HSE06 with spin-orbit coupling where it matters, at 300 K gives CuAgS (space group Cmcm) a density-of-states mass of the holes in HSE06 of 0.73 mₑ.